Computed values

crystal; space group; system; method; remark; result
InGa5Al2As8; C2, no. 5; -; DFT-PBEsol; -; average volume per atom 23.3 Å3/atom
CePt4B; P6/mmm, no. 191; v_Ce^0 (6-fold site), 36-atom cell, from the pure elements; PET-OMat-S (machine-learned potential); -; E_form 4.76 eV
chalcopyrite ZnSnN2; -; (110) face, 6.7 Å film; DFT-PBEsol; -; conduction band minimum below the vacuum level 4.84 eV
Cr2InTe4; I41/amd, no. 141; Ni_Cr, 1 in 8; DFT-r2SCAN; -; ΔE_sub 0.91 eV
Hf3Zr3FeBi2; P-62m, no. 189; Ta_Zr, 11.1% Ta; DFT-HSE06; -; electronic density of states near the Fermi level (within about 0.4 eV) 0.467 states/eV per atom
AgHg2InS4; Cm; (010) surface, 10.3 Å film; HSEsol; -; ionisation energy 6.28 eV
NaBaAgSnS4; I-4; -; WC; doubtful: it includes the strain energy of another functional's geometry; E_f -1.00 eV atom⁻¹
Sr2ZrGeO6; Fm-3m, no. 225; Bi_Ge, 1 in 4; DFT-PBEsol; doubtful: the cell's symmetry or starting geometry may have kept it from a lower structure; "total magnetization of the cell 0.407 μ_B; largest local magnetic moment (spin contribution) 0.078 μ_B"
Hf2ZrNbN4; I-4m2, no. 119; (100) face, 4.5 Å film; DFT-r2SCAN; doubtful; WF 2.64 eV
Mg2HfGa5; C2/m, no. 12; Si_Ga (next to 8 Ga and 4 Hf), 1 in 20; DFT-HSE06; doubtful: it includes the strain energy of another functional's geometry; ΔE_sub 0.30 eV
Ba2SrLu2O5Te; I4/mmm, no. 139; -; DFT-HSE06; -; average volume per atom 19.9 Å3/atom
YSc2Rh3; P4/mmm, no. 123; Sc_Y^0, 24-atom cell, from the pure elements; DFT-PBEsol; -; E_form -0.36 eV
NiPd3Pt4Bi8; P-3m1, no. 164; -; DFT-r2SCAN; -; E_f -0.25 eV atom⁻¹
Sr3Ca4Zn; P4/mmm; -; DFT (LDA); -; electronic density of states near the Fermi level (within about 0.2 eV) 1.117 states/eV per atom
W5Ta2Mo2; Immm, no. 71; -; WC; doubtful: it includes the strain energy of another functional's geometry; E_f -0.11 eV atom⁻¹
Sc2Se; P63/mmc; Cl substituting for Se, 1 in 8; MACE-MPA-0 (machine-learned potential); -; ΔE_sub 0.22 eV